Computed values

We ran r²SCAN on NdPt5 in P6/mmm (remark: 4f levels left out) and found that its calculated band-gap energy is 0.00 eV.
When Ca2PCl in R-3m is calculated with r²SCAN, the calculated band-gap energy is 1.82 eV.